B2V(01-15) surface (R-3m)
functional: DFT-r2SCAN
surface energy per unit area: 2.85 J/m²

BBe2LiO4(103) surface (I-4)
functional: DFT-r2SCAN
surface energy per unit area: 1.44 J/m²

GeHg10S8Se4Tc(1-21) surface (P1)
functional: r2SCAN+rVV10
surface energy per unit area: 0.34 J/m²

K4O5Pt(010) surface (C2)
functional: DFT-r2SCAN
remark: may be polar
surface energy per unit area: 0.17 J/m²